We ran r2SCAN+U on MnSeO3 (P21/c) (at 300 K) and found that its phonon frequency below which 50% of the heat is carried for a grain size of 100 nm is 37 cm^-1 and its phonon frequency below which 90% of the heat is carried for a grain size of 100 nm is 186 cm^-1. We ran r2SCAN+rVV10 on Fe(C3H6O)2(SCN)2 (P-1) and found that its phonon contribution to the Helmholtz free energy (T = 50 K) is 194 meV atom⁻¹, its phonon contribution to the Helmholtz free energy (T = 100 K) is 192 meV atom⁻¹, its phonon contribution to the Helmholtz free energy (T = 200 K) is 184 meV atom⁻¹, its phonon contribution to the Helmholtz free energy (T = 298 K) is 171 meV atom⁻¹, its phonon contribution to the Helmholtz free energy (T = 600 K) is 108 meV atom⁻¹ and its phonon contribution to the Helmholtz free energy (T = 1000 K) is -13 meV atom⁻¹. When BaVN2 (Cmce) is calculated with DFT (r2SCAN), the highest longitudinal-optic (LO) polar mode frequency is 840 cm^-1. When MnInAlTe4 (I-4) is calculated with r2SCAN+rVV10, the 1D u_rms(Mn) at 298 K is 0.132 angstrom, the 1D u_rms(In) at 298 K is 0.126 angstrom, the 1D u_rms(Al) at 298 K is 0.126 angstrom and the 1D u_rms(Te) at 298 K is 0.125 angstrom. When HfTi2Ni3PdAs4 (Pm) (at 600 K) is calculated with DFT (r2SCAN) (remark: metallic, and in good metals electrons carry most of the heat; the lattice part leaves out scattering by electrons, so may be too high), the lattice component of thermal conductivity (κ_l) is 2.2 W m⁻¹ K⁻¹, the k_L (no isotope scattering) is 2.2 W m⁻¹ K⁻¹, the lattice thermal conductivity κ_L for 100 nm grains is 1.7 W m⁻¹ K⁻¹, the lattice thermal diffusivity is 0.85 mm²/s, the heat capacity at constant volume (C_v) is 2.62 MJ/(m³ K) and the heat-capacity-weighted anharmonic linewidth-to-frequency ratio in percent is 2.8. We ran hybrid DFT (HSE06) on Li2TiGeO5 (P4/nmm) and found that its high-frequency dielectric constant is 3.31, its n is 1.82, its birefringence is 0.056, its R (below E_g) is 0.085 and its electronic polarizability α_e is 10.0 Å³ per formula unit. We ran DFT (r2SCAN) on SrHg2O2Cl2 (P21/c) (at 300 K) and found that its lattice thermal conductivity along the a axis within a single 100 nm grain is 0.91 W m⁻¹ K⁻¹, its b-axis κ_ph within one 100 nm crystallite is 0.88 W m⁻¹ K⁻¹ and its single-grain lattice thermal conductivity κ_l (c axis, 100 nm grain) is 0.81 W m⁻¹ K⁻¹. We ran HSE06+SOC on electrons in SrNbO2N (Ima2) and found that its Seebeck coefficient at 300 K and a carrier concentration of 1e+18 cm⁻³ is -461 μV K⁻¹, its Seebeck coefficient at 300 K and a carrier concentration of 1e+19 cm⁻³ is -268 μV K⁻¹, its Seebeck coefficient at 300 K and a carrier concentration of 1e+20 cm⁻³ is -108 μV K⁻¹ and its Seebeck coefficient at 300 K and a carrier concentration of 1e+21 cm⁻³ is -23 μV K⁻¹.